Calculated properties

Task: estimate the PBE0 result for La3In3Se2S4 (No. 1) (on the lattice of Y3In3Se2S4).
Answer: calculated min. direct gap 2.036 eV

Q: What does PET-OMat-S (machine-learned potential) give for TaNbO5 (No. 6) (+0.8% biaxial strain in the (001) plane)?
A: The strain energy is 2.328 meV/atom and the average of the two in-plane principal stresses (tension taken as positive) is 3.302 GPa.

Task: estimate the DFT-r2SCAN result for Ag2SiSSe2 (Cmc21).
Answer: effective mass of electrons 0.19 m₀

Task: estimate the WC result for Ti2S3 (R-3) (+3% uniaxial strain along [11-20]).
Answer: calculated VBM–CBM gap 0.00 eV

Q: What does r2SCAN+D3(BJ)+SOC give for C4H9NO2Se (P-1)?
A: The calculated min. direct gap is 4.381 eV.

Task: estimate the evGW@r2SCAN result for CaS2C2O6F6 (No. 148) (-2.4% biaxial strain in the (0001) plane).
Answer: calculated VBM–CBM gap 11.28 eV

Task: estimate the AM05 result for α-CuGaO2 (+1.5% uniaxial strain along [11-20]).
Answer: effective mass of electrons 0.44 m₀

Task: estimate the DFT-PBEsol result for Fe4Al3Ge (P4/mmm).
Answer: magnetization M 0.22 μB/atom

Task: estimate the OFR2 result for MnRh3Ga2 (P-3m1) (spins up-up-down-down).
Answer: calculated VBM–CBM gap 0.00 eV

Task: estimate the DFT-r2SCAN result for ReB3 (R-3m) (-3% biaxial strain in the (0001) plane).
Answer: average volume per atom 8.8 Å³/atom

Task: estimate the DFT-PBEsol result for BaSrCa2Zn4Sn4 (No. 12).
Answer: average volume per atom 25.7 Å³/atom

Q: What does DFT-r2SCAN give for IrPt2PdSi4 (No. 6)?
A: The formation energy from the elements is -0.70 eV/atom.

Task: estimate the DFT-PBEsol result for Rh3Ir5 (I-4m2).
Answer: average volume per atom 13.9 Å³/atom

Q: What does PET-OMat-S (machine-learned potential) give for MAX-phase Nb2GaC?
A: The average volume per atom is 14.8 Å³/atom.

Q: What does DFT-r2SCAN give for Sr4Ni3AuIn4 (Pm)?
A: The D_calc is 6.787 g/cm3, the average distance from each atom to its closest neighbor is 2.874 Å, the cell parameter a is 7.549 Å, the cell parameter along the b axis is 4.537 Å, the cell parameter along the c axis is 8.450 Å and the angle between the a and c axes of the conventional cell is 91.11 °.

Q: What does PET-MAD-S 1.6+D3(BJ) (machine-learned potential) give for K2Na2PoSe (No. 129) (remark: without LO-TO splitting)?
A: The highest Γ-point phonon frequency is 219 cm⁻¹.

Task: estimate the GFN1-xTB (tight binding) result for SnGe (No. 38).
Answer: average volume per atom 20.2 Å³/atom

Q: What does PET-OMat-S (machine-learned potential) give for CoPtNi2Si5 (No. 44) (+3% biaxial strain in the (001) plane)?
A: The average volume per atom is 13.8 Å³/atom.

Task: estimate the DFT-r2SCAN result for Mn4NiC2As (No. 187).
Answer: average DOS within approximately ±0.2 eV of the Fermi level 0.523 states/eV per atom, DOS spin polarization near EF -39.17 %, Voigt–Reuss–Hill shear modulus 70.25 GPa, isotropic Young's modulus in the Voigt–Reuss–Hill (VRH) scheme 180.6 GPa, elastic constant C11 258.4 GPa and elastic constant C12 120.0 GPa

Task: estimate the DFT-r2SCAN result for Zr3S4Te2 (No. 156) (at 3 GPa).
Answer: average DOS within approximately ±0.2 eV of the Fermi level 0.225 states/eV per atom

Q: What does DFT-PBEsol give for BaAg2GeSSe3 (No. 1) (remark: doubtful: the gap is so narrow that the bands may be crossed or inverted)?
A: The calculated min. direct gap is 0.083 eV.

Q: What does DFT-r2SCAN give for LaRuVSi2 (I-4m2)?
A: The magnetization M is 0.17 μB/atom.

Q: What does HISS+SOC give for CH3Br (No. 14)?
A: The calculated min. direct gap is 6.301 eV and the hole effective mass mh* harmonically averaged over directions is 4.929 m₀.

Q: What does GFN1-xTB (tight binding) give for Ga6PAs5 (No. 5) (+1% uniaxial strain along [100])?
A: The strain energy is 0.512 meV/atom and the uniaxial stress σ (positive in tension) is 0.706 GPa.